First-principles data

formula & symmetry & theory & remark & enthalpy of mixing ΔH$_{mix}$ from the Fm$\bar{3}$m end members InN and InAs [meV/atom] \\
\hline
tetragonal In$_2$AsN & P4/mmm & HSE06 & doubtful: the cell and its end members may not have kept one structure & 499.0 \\
cubic In$_4$AsN$_3$ & Pm$\bar{3}$m & HISS & doubtful: the cell and its end members may not have kept one structure & 488.7 \\
In4As3N & Pm-3m & r²SCAN & doubtful: the cell and its end members may not have kept one structure & 294.4 \\